Task: estimate the r²SCAN+rVV10 result for CuNbTe2 in P6_3mc, No. 186.
Answer: net moment 0.00 μB per atom

Task: estimate the r²SCAN result for NaCd2Bi2 in P-3m1, No. 164.
Answer: energy of formation -0.16 eV per atom